Simulation summary

CuMg₂InTe₄ (copper magnesium indium telluride) [I4̄2m], element: Cu by r²SCAN+rVV10, harmonic → root-mean-square displacement of Cu along one axis at 298 K by r2SCAN with dispersion forces 0.147 Å